{"formula": "an adatom of Ni on free-standing monolayer GeS (puckered)", "xc": "HSE", "remark": "the same atoms are lower as another defect; not checked against measurements", "binding energy of the free neutral atom to the sheet (positive if bound) [eV]": 2.29}
{"formula": "In_ad on free-standing ML GaSe", "xc": "HSE", "remark": "not checked against measurements", "binding energy of the free neutral atom to the sheet (positive if bound) [eV]": 0.56}
{"formula": "adatom of vanadium on free-standing monolayer 2H-MoS2", "xc": "HSE", "remark": "not checked against measurements", "binding energy of the free neutral atom to the sheet (positive if bound) [eV]": 1.55}
{"formula": "Mo_int inside the layer in free-standing MoSi2N4 monolayer", "xc": "HSE", "remark": "the same atoms are lower as another defect; not checked against measurements", "binding energy of the free neutral atom to the sheet (positive if bound) [eV]": -3.19}